First-principles data

r²SCAN+rVV10 predicts that In2F3 (C2/m) has a density of 5.44 g/cm3, an energy above the convex hull of competing phases of 9 meV atom⁻¹ and a cohesive energy per atom of 3.85 eV atom⁻¹.
r²SCAN gives KCu8As4 (I4/m) a density of 6.58 g/cm3, an energy above the convex hull of competing phases of -20 meV atom⁻¹, a cohesive energy per atom of 3.49 eV atom⁻¹ and a DOS at the Fermi level of 0.33 per eV per atom.
r²SCAN+U gives Li4Co3Sn3Nb2O16 (Cm) a density of 5.30 g/cm3 and an energy above the convex hull of competing phases of 39 meV atom⁻¹.
r²SCAN gives 3R-AgScO2 a density of 5.57 g/cm3, an energy above the convex hull of competing phases of -31 meV atom⁻¹ and a cohesive energy per atom of 5.63 eV atom⁻¹.
r²SCAN predicts that Ta4C3 (R3m) has a density of 14.67 g/cm3, an energy above the convex hull of competing phases of 59 meV atom⁻¹, a cohesive energy per atom of 8.42 eV atom⁻¹ and a DOS at the Fermi level of 0.19 per eV per atom.
r²SCAN+rVV10 gives In2BiP (I-42d) a density of 6.29 g/cm3, a cohesive energy per atom of 3.01 eV atom⁻¹ and a DOS at the Fermi level of 0.00 per eV per atom.
r²SCAN predicts that LiScTeSe (P3m1) has a density of 4.19 g/cm3, an energy above the convex hull of competing phases of 51 meV atom⁻¹ and a cohesive energy per atom of 4.16 eV atom⁻¹.
r²SCAN predicts that tetragonal La2CoO4 (I4/mmm) has a density of 7.00 g/cm3 and a cohesive energy per atom of 6.36 eV atom⁻¹.
r²SCAN+rVV10 gives Cu2BeGeTe4 (I-4) a density of 5.90 g/cm3, an energy above the convex hull of competing phases of 10 meV atom⁻¹ and a cohesive energy per atom of 3.45 eV atom⁻¹.
r²SCAN gives AgMgInTe3 (Cm) a density of 5.12 g/cm3, an energy above the convex hull of competing phases of 18 meV atom⁻¹ and a cohesive energy per atom of 2.88 eV atom⁻¹.
r²SCAN gives Mg2Cd3TeS4 (Cmc21) a density of 4.12 g/cm3, an energy above the convex hull of competing phases of 33 meV atom⁻¹ and a cohesive energy per atom of 3.15 eV atom⁻¹.
r²SCAN+rVV10 gives Ag2CdGeS4 (Pmn21) a density of 4.86 g/cm3, an energy above the convex hull of competing phases of -9 meV atom⁻¹ and a cohesive energy per atom of 3.43 eV atom⁻¹. Experiment gives it a density of 4.8334 g/cm³ (orthorhombic, Pmn2_1, X-ray density).
r²SCAN gives Au3SnP7 (P21/m) a density of 7.19 g/cm3, an energy above the convex hull of competing phases of -9 meV atom⁻¹ and a cohesive energy per atom of 3.52 eV atom⁻¹.
r²SCAN+U gives Tm2CuO4 (P21/c) a density of 9.26 g/cm3 and an energy above the convex hull of competing phases of 23 meV atom⁻¹.
r²SCAN predicts that KLiZn3O4 (Cm) has a density of 4.61 g/cm3, an energy above the convex hull of competing phases of -6 meV atom⁻¹ and a cohesive energy per atom of 3.71 eV atom⁻¹.
PBEsol gives Zr5In4 (P63/mcm) a density of 7.80 g/cm3, an energy above the convex hull of competing phases of 33 meV atom⁻¹ and a DOS at the Fermi level of 1.02 per eV per atom.
r²SCAN+rVV10 predicts that cherepanovite (rhodium monoarsenide) has a density of 9.56 g/cm3, an energy above the convex hull of competing phases of 14 meV atom⁻¹, a cohesive energy per atom of 4.98 eV atom⁻¹ and a DOS at the Fermi level of 0.42 per eV per atom. As measured, RhAs (Pnma) has a density of 9.72 g/cm³ (cherepanovite).
r²SCAN+U predicts that HoCrTeO6 (P-31c) has a density of 6.69 g/cm3 and an energy above the convex hull of competing phases of -10 meV atom⁻¹.
r²SCAN predicts that lithium calcium germanate (I-42m) has a density of 3.66 g/cm3, an energy above the convex hull of competing phases of -15 meV atom⁻¹ and a cohesive energy per atom of 5.01 eV atom⁻¹.
r²SCAN+rVV10 gives CuAu2SbTe4 (I-42m) a density of 7.50 g/cm3, an energy above the convex hull of competing phases of 118 meV atom⁻¹, a cohesive energy per atom of 3.05 eV atom⁻¹ and a DOS at the Fermi level of 0.37 per eV per atom.
r²SCAN+rVV10 gives BaHgSn (P63/mmc) a density of 7.58 g/cm3, an energy above the convex hull of competing phases of -26 meV atom⁻¹, a cohesive energy per atom of 2.86 eV atom⁻¹ and a DOS at the Fermi level of 0.08 per eV per atom.
r²SCAN gives La3Ir2Zn3 (Cmcm) a density of 9.12 g/cm3, an energy above the convex hull of competing phases of 25 meV atom⁻¹, a cohesive energy per atom of 4.39 eV atom⁻¹ and a DOS at the Fermi level of 0.70 per eV per atom.
r²SCAN predicts that YNi3Si2 (C2/m) has a density of 6.39 g/cm3, an energy above the convex hull of competing phases of -6 meV atom⁻¹, a cohesive energy per atom of 5.34 eV atom⁻¹ and a DOS at the Fermi level of 0.47 per eV per atom.
r²SCAN predicts that MnCo (Pm-3m) has a density of 8.25 g/cm3, an energy above the convex hull of competing phases of 71 meV atom⁻¹, a cohesive energy per atom of 4.10 eV atom⁻¹ and a DOS at the Fermi level of 0.74 per eV per atom.
LDA predicts that Nb4H3Se2S6 (P63/mmc) has a density of 5.26 g/cm3, an energy above the convex hull of competing phases of 3 meV atom⁻¹ and a DOS at the Fermi level of 0.27 per eV per atom.
r²SCAN gives L21 Cu2HfAl a density of 9.49 g/cm3, an energy above the convex hull of competing phases of 10 meV atom⁻¹, a cohesive energy per atom of 4.82 eV atom⁻¹ and a DOS at the Fermi level of 0.28 per eV per atom.
r²SCAN gives δ-Pd2Al3 a density of 6.14 g/cm3, an energy above the convex hull of competing phases of -43 meV atom⁻¹, a cohesive energy per atom of 4.60 eV atom⁻¹ and a DOS at the Fermi level of 0.22 per eV per atom. As measured, it has a density of 6.132 g/cm³ (X-ray).
r²SCAN predicts that tantalum oxide phosphate (Pnma) has a density of 4.75 g/cm3, an energy above the convex hull of competing phases of -171 meV atom⁻¹ and a cohesive energy per atom of 6.46 eV atom⁻¹.
PBEsol predicts that Ba3In (P63/m) has a density of 4.95 g/cm3, an energy above the convex hull of competing phases of -13 meV atom⁻¹ and a DOS at the Fermi level of 0.68 per eV per atom.
r²SCAN+rVV10 gives Ca2Pt2Zn (Immm) a density of 8.64 g/cm3, an energy above the convex hull of competing phases of -31 meV atom⁻¹, a cohesive energy per atom of 4.59 eV atom⁻¹ and a DOS at the Fermi level of 0.40 per eV per atom.
r²SCAN predicts that FeCo6 (C2/m) has a density of 8.76 g/cm3, an energy above the convex hull of competing phases of 6 meV atom⁻¹, a cohesive energy per atom of 4.77 eV atom⁻¹ and a DOS at the Fermi level of 0.86 per eV per atom.
r²SCAN+rVV10 gives BaBi3O6 (R-3) a density of 8.56 g/cm3, an energy above the convex hull of competing phases of 142 meV atom⁻¹, a cohesive energy per atom of 4.26 eV atom⁻¹ and a DOS at the Fermi level of 0.15 per eV per atom.